Q: What does HISS give for In2Cd3ZnP2N8 (P1) (remark: doubtful: it includes the strain energy of another functional's geometry)?
A: The mixing energy relative to Zn2InPN4 and Cd2InPN4 in the Pmn21 structure is 13.51 meV atom⁻¹.